DFT results

Compound & Symmetry & System & Functional & Remark & Result \\
\hline
amorphous In-Zn mixed oxide with a molar In-to-Zn ratio of 1:5 & - & O atom (of a hydroxyl; neighbours Zn at 1.97 Å (which has 4 O), Zn at 2.01 Å (4 O), Zn at 2.06 Å (4 O); H at 1.006 Å; 1.01 Å from the defect) at interstitial H (charge +1; as a hydroxyl; nearest metals Zn at 2.2 Å, Zn at 2.3 Å, Zn at 2.4 Å, Zn at 2.5 Å and Zn at 2.6 Å), broadened by 1 eV, energy scale aligned to the experimental peak of ZnO & r2SCAN with half a core hole & not checked against measurements; a learned potential made the glass & X-ray absorption cross-section σ at O K-edge peak 1 of 2 1.45 Mb; absolute height of the 2nd of 2 peaks in the oxygen K-edge absorption spectrum 1.09 Mb \\
gas-phase conversion of SiF₄ to SiF₃NHC(CH₃)₃ via protonolysis by (CH₃)₃CNH₂ with release of HF & - & - & ωB97X-D3(BJ) & - & entropy change of the reaction at 298 K and 1 bar -7.7 J/(mol K); change in zero-point energy on reaction -8.3 kJ mol⁻¹ \\
monoclinic HfO₂(1̄11) after chlorination, with terminal and bridging Cl densities of 2.3 and 6.9 per nm² & - & recoil ejection of O from the surface, 11.75 eV recoil of an O lying 2.20 Å below the topmost atom (3 O-Hf bonds to the surface) at 25° to the outward normal, random open azimuth, 1.31 nm² supercell, 0 K, one trajectory & r2SCAN molecular dynamics & - & m(O) within the atomic spheres at t = 5.37 fs 0.00 μB; m(O) within the atomic spheres at t = 10.55 fs 0.00 μB; m(O) within the atomic spheres at t = 17.28 fs 0.71 μB; m(O) within the atomic spheres at t = 27.72 fs 0.96 μB; m(O) within the atomic spheres at t = 42.41 fs 1.23 μB; m(O) within the atomic spheres at t = 54.99 fs 1.39 μB \\
polar orthorhombic (Pca21) Hf0.5Zr0.5O2 with Tb on 12.5% of the cation sites and compensating vacancies on 3.12% of the O sites & - & stress-free, one quasi-random Hf14Zr14Tb4O62 cell & r2SCAN+rVV10 & - & mean polar displacement of the anions from their fluorite sites 0.237 Å \\
reaction Ru(CH2CHCHCH2)(PhEt)* → Ru(cyclo[C(CH2CH2)CHCHCHCHCH])(CH2CHCHCH2)* + H* on Ru(10-15) precovered with 1.2 PhEt per nm² & - & 1.69 nm² cell, PhEt: ethylbenzene & harmonic transition-state theory on r2SCAN+rVV10//rev-vdW-DF2 & the same calculation in rev-vdW-DF2 missed its lab check on clean surfaces' barriers; the barrier may be too high, as the path starts above the reactants' lowest state; may be too fast, as any rise to the separated fragments isn't counted & common logarithm of the reaction probability per surface collision from the gas phase at 300 °C, layer blocking not included 0.0 \\
TaSi₂ & P6₂22, #180 & Ir diffusion via vacancies, replacing tantalum, with a tantalum-site vacancy as its partner & PBEsol on r2SCAN geometries & the same calculation in r2SCAN missed its lab check; an upper bound; a lower path may be missing & activation energy for diffusion with a frozen-in vacancy concentration 5.48 eV \\
O interstitial at the (112̄2) twin boundary in WC-type TaN & - & solute concentration at the boundary of 1 atom/0.84 nm² & DFT-PBEsol & not checked against measurements & most negative segregation energy from an interstitial site in bulk TaN (negative if segregation is favoured) -3.88 eV \\
α-cristobalite SiO2(101) with 4.9 single silanols per nm² & - & band of the bend of OH bonded to Hf and Si (one mode per cell) at the reacting site after the step Hf-O-H* + SiH(NMe2)3 → Hf-O-SiH(NMe2)2* + HNMe2 (earlier: HfCl4 binds at O-H and loses Cl as HCl, then H2O replaces the grafted group's Cl with OH, releasing HCl (three times)), 1.6 nm² cell & rev-vdW-DF2 & such values missed their lab check in r2SCAN+rVV10; the product may have lower forms & harmonic wavenumber 989 cm-1 \\